Calculated properties

At the r²SCAN level, Cu occupying an Al site at the coincidence-site-lattice Σ3 (112)[1-10] symmetric tilt boundary in L1_2 Al3Sc (segregation site: most open Al, boundary area per solute atom = 1.64 nm²) (remark: not checked against measurements) shows an energy change on moving the solute from a substitutional site in bulk Al3Sc to the segregation site of 0.31 eV.